Calculated properties

* FeVO4 (I41md), transition: Néel: PBE+U linear response Curie-Weiss temperature from linear response -432 K, linear-response magnon bandwidth W 32 meV, spin-wave velocity v_sw from linear-response theory 9.7 km s⁻¹
* cubic potassium hexafluoromanganate(IV): GGA-PBE magnetic moment 0.00 μB/atom